Within r2SCAN meta-GGA, orthorhombic Al₂InSb₃ [Imm2, #44] is found to have an atomic volume of 31 Å³ per atom.